DFT results

r2SCAN+rVV10 gives the band of the antisymmetric Ge-O stretch of OH bonded to Ge (one mode per cell) at the reacting site after the step Ge-O-H* + HfCl4 → Ge-O-HfCl3* + HCl (earlier: GeCl4 binds at O-H and loses Cl as HCl, then H2O replaces the grafted group's Cl with OH, releasing HCl (three times)) on hydroxylated α-cristobalite SiO₂(101) (single silanols, 4.9 OH/nm²) (cell covering 1.6 square nanometres) (remark: the product may have lower forms) an average length of the bonds undergoing the stretching vibration of 1.742 Å, a Cartesian interatomic force constant along the bond of 24.8 eV/Å² and a contribution of the assigned motion to the band of 56 %.
rev-vdW-DF2 predicts that the band of the C-C stretch of CH3 bonded to C (mixed with the antisymmetric Si-N stretch of NH bonded to two Si; the higher in wavenumber of 2 such; one mode per cell) at the reacting site after the step Ru(dmbd)(CO)3 → Ru(dmbd)(CO)2* + CO (dmbd = 2,3-dimethylbutadiene) on β-Si₃N₄(0001) with surface densities of 6.0 nm⁻² for NH₂ and 6.0 nm⁻² for NH (cell covering 1.5 square nanometres) (remark: the product may have lower forms) has an average length of the bonds undergoing the stretching vibration of 1.503 Å.